First-principles data

isolated slab with 6 metal-atom layers built from bulk ferroelectric Pca21 ZrO₂ in the (100) orientation, polar axis along c, under -3% biaxial strain, clean surfaces by r2SCAN+rVV10 (remark: not checked against measurements) → layer-averaged cation Bader charge (cation layer 1 from the surface, mean of top and bottom) 2.59 e, layer-averaged cation Bader charge (cation layer 2 from the surface, mean of top and bottom) 2.66 e, layer-averaged cation Bader charge (cation layer 3 from the surface, mean of top and bottom) 2.67 e
isolated slab with 6 metal-atom layers built from bulk P21/c HfO₂ in the (010) orientation, 2 HF adsorbed on each surface per 26 Å² cell by r2SCAN+rVV10 (remark: not checked against measurements) → layer-averaged cation Bader charge (cation layer 1 from the surface, mean of top and bottom) 2.70 e, layer-averaged cation Bader charge (cation layer 2 from the surface, mean of top and bottom) 2.65 e, layer-averaged cation Bader charge (cation layer 3 from the surface, mean of top and bottom) 2.65 e